ordered Sn0.5Si0.5P (space group I-42d, tetragonal) (constrained to the ZnSiP2 lattice) was studied in HSE03, where its density of states N(E) averaged over approximately E_F ± 0.2 eV equals 0.516 states/eV per atom.